* AlBN2 in P3m1, -1.5% biaxial strain in the (0001) plane: DFT-PBE volume 8 Å³ per atom
* Sr2TiTaO6 in P4/mmm, +1.5% uniaxial strain along [100]: DFT-PBE volume 13 Å³ per atom
* Cd2GaTaP4 in Pmm2: DFT-PBEsol volume 23 Å³ per atom
* MoSSe in P-6m2, -2.4% (0001) biaxial strain: MACE-MPA-0+D3(BJ) (machine-learned potential) volume 18 Å³ per atom
* LaAlTa2S8 in Cm: r2SCAN+rVV10 volume 23 Å³ per atom
* KInBrI in R3m, pressure: 1.5 GPa: DFT-PBE volume 38 Å³ per atom
* InSbI6 in R3: PBE+D3(BJ) volume 39 Å³ per atom
* Ge3Si2C7 in Cm: DFT-PBE volume 11 Å³ per atom
* ThCo2Ge2 in P4/nmm, AFM, alternating (110) planes: DFT-r2SCAN (remark: doubtful) volume 16 Å³ per atom
* WRe in Pm-3m, pressure: 16 GPa: DFT (LDA) volume 14 Å³ per atom
* AuGaSeTe in R3m, +1% (0001) biaxial strain: DFT-PBEsol volume 27 Å³ per atom
* GaAlO3 in I4/mcm: MACE-MPA-0 (machine-learned potential) volume 10 Å³ per atom